First-principles data

Sr2ZnPAs (Cmc21) by PET-OMat-S+D3(BJ) (machine-learned potential) → volume 25.5 Å^3/atom
In2AlGaSbAs3 (Cm) by B3PW91 → calculated band gap Eg 1.06 eV